DFT results

Crystal & Symmetry & System & Functional & Result \\
\hline
Sr₆ZnGa & No. 65 & - & SevenNet-l3i5 (machine-learned potential) & lowest optical phonon at the zone centre (negative if imaginary) 37.07 cm⁻¹ \\
CrPt₄NiP & No. 123 & - & AM05 & density of states within about 0.2 eV of the Fermi level 0.889 states/eV per atom; spin polarisation near the Fermi level 85.38 %; largest spin moment on one atom 2.678 μB \\
LaAlSe₃ & No. 167 & - & PBEsol & volume 23.3 Å³/atom \\
VPdAu & No. 47 & +1% uniaxial strain along [001] & r2SCAN & density of states within about 0.2 eV of the Fermi level 0.706 states/eV per atom; energy relative to the unstrained cell 0.882 meV/atom; uniaxial stress, positive in tension 1.882 GPa \\